[r²SCAN] V_O with added N near the a-Al2O3/a-InGa3Zn2O8 interface, within non-crystalline InGa3Zn2O8, 0.3 Å from interface no. 1 (remark: one site in one model; the glass itself may hold the carrier; a nearby site is lower; a lower state of another sort isn't counted; includes a wider rearrangement of the stack; the same calculation in HSE06 missed its lab check): E(+4/+3) − E_V, with E_V of amorphous InGa3Zn2O8 = 0.50 eV, E(+3/+2) − E_V, with E_V of amorphous InGa3Zn2O8 = 0.98 eV
[TASK] V_O with added H near the a-HfO2/a-InGa3Zn2O8 interface, within non-crystalline HfO2, 0.1 Å from interface no. 2 (remark: one site in one model; the glass itself may hold the carrier; the passivant doesn't stay bonded at the defect; a nearby site is lower; a lower state of another sort isn't counted; the same calculation in HSE06 missed its lab check): E(+3/+1) − E_V, with E_V of amorphous InGa3Zn2O8 = 2.22 eV